Computed values

Formula  Symmetry  System  Theory  Density of states within about 0.2 eV of the Fermi level [states/eV per atom]
TiRh4Al5  P4/mmm  -2.25% biaxial strain in the (001) plane  HSE06 hybrid DFT  0.187